Calculated properties

AlInN2 (space group P3m1) was studied in r²SCAN, where its atomic volume equals 12.9 Å³ per atom.
Within r²SCAN, Ba2HgSe2F2 (space group P-4m2) is found to have a harmonic average of the effective mass of holes over crystal directions of 0.751 m0, a modulus of rigidity (Hill average) of 23.81 GPa, a Hill Young's modulus EH of 61.43 GPa, an elastic tensor component C11 of 92.16 GPa and an elastic tensor component C12 of 24.74 GPa.